Calculated properties

Be3Al2P4 (I-42m, No. 121) by r2SCAN → magnetic moment per atom 0.00 μB/atom
Mn3Fe3SiAs2 (P-62m, No. 189) by r2SCAN → density 7.46 g/cm^3, cohesive energy 4.08 eV atom⁻¹, N(EF) 0.32 per eV per atom
LiTbCu2P2 (P-3m1, No. 164) by r2SCAN → density 6.55 g/cm^3, energy relative to competing phases -38 meV atom⁻¹, N(EF) 0.06 per eV per atom
Ca4HgO5 (C2) by r2SCAN → density 5.10 g/cm^3, energy relative to competing phases 34 meV atom⁻¹, cohesive energy 4.97 eV atom⁻¹
GeAsH (P3m1) by r2SCAN+rVV10 → magnetic moment per atom 0.00 μB/atom
Ca2H2O (P-3m1, No. 164) by r2SCAN+rVV10 → formation energy per atom -1.67 eV atom⁻¹
SrHgSi (P63/mmc, No. 194) by r2SCAN+rVV10 → density 6.79 g/cm^3, cohesive energy 3.01 eV atom⁻¹, N(EF) 0.194 per eV per atom
Sr2MnTaO6 (I4/m, No. 87) by r2SCAN+U+rVV10 → calculated smallest direct gap 1.23 eV
Cr2Nb4O13 (Cm, No. 8) by r2SCAN+U → volume per atom 13.1 Å³/atom
BaY2F8 (C2/m, No. 12) by r2SCAN → shear modulus G 38 GPa, Young's modulus 99 GPa
LiMnN (P4/nmm, No. 129) by r2SCAN → magnetic moment per atom 0.00 μB/atom
LiMn2ZnN (P4/mmm, No. 123) by r2SCAN → transport spin polarization for the optimal current direction 15 %, max. AM spin splitting 1.53 eV, avg. altermagnetic splitting ΔE_avg 0.319 eV, altermagnetic (AM) stabilisation energy ΔE = min(E_non-AM) − min(EAM) 52.5 meV per magnetic atom
Ba2MoF6 (Cmce, No. 64) by r2SCAN+U (remark: the magnetic order is undecided) → magnetic moment per atom 0.44 μB/atom
Li5GeP3 (C2/m, No. 12) by r2SCAN+rVV10 → calculated band gap 1.18 eV
chalcopyrite CuGaTe2 by r2SCAN → formation energy per atom -0.34 eV atom⁻¹ [experiment: formation enthalpy = -168.2 kJ/mol]
RbHSO3 (R3m) by HSE06 → calculated band gap 7.67 eV